DFT results

At the rev-vdW-DF2 level, BiSbS4 in Cm shows a BiS2–SbS2 mixing energy (C2/m endmembers as reference) of 2.409 meV atom⁻¹.